{"formula": "ZnInGaO4", "sg": "R3m", "case": "Ge on In's site", "xc": "r²SCAN with HSE06 band edges", "remark": "this method missed its lab check", "most positive stable charge state [e]": 1, "minimum stable charge state [e]": 0.00}
{"formula": "substitutional Si on the C site near the SiO2/4H-SiC(1-100) interface", "case": "0.2 Å deep in the a-SiO2 layer measured from interface 1, bonded to 1 O and 3 Si", "xc": "r2SCAN", "remark": "one site in one model; one charge is only metastable; a lower electronic state wasn't relaxed; includes a wider rearrangement of the stack; the same calculation in HSE06 missed its lab check", "+2/+1 CTL referenced to the 4H-SiC VBM [eV]": -0.32}
{"formula": "vapor-phase elimination of atomic H from P2H4 to give PH2PH", "case": "parent molecule: diphosphane", "xc": "CCSD(T)//ωB97X-D3(BJ)", "remark": "not checked against measurements", "BDE at 0 K [eV]": 3.32}
{"formula": "amorphous mixed oxide of indium, gallium and zinc in the atomic proportions 1:3:2", "case": "O atom (neighbours Ga at 1.82 Å (which has 3 O), Zn at 2.01 Å (5 O), In at 2.18 Å (6 O), Zn at 2.47 Å (5 O); 2.62 Å from the defect) at an O vacancy holding two H (charge +1; as one H on metal and a hydroxyl; the missing O was bonded to 2 Ga and 2 Zn; nearest metals Zn at 1.7 Å, Ga at 1.9 Å, Ga at 2.3 Å, Zn at 2.5 Å and Ga at 3.4 Å)", "xc": "LAK on r²SCAN geometries", "remark": "not checked against measurements; a learned potential made the glass; it may ionize in a larger cell; this form is never the stable one in HSE06", "isotropic ¹⁷O hyperfine constant a_iso [MHz]": -61.0, "principal ¹⁷O hyperfine coupling constant of smallest magnitude [MHz]": -51.8, "¹⁷O hyperfine principal value (intermediate in magnitude) [MHz]": -52.0, "largest-magnitude ¹⁷O A-tensor principal component [MHz]": -79.3}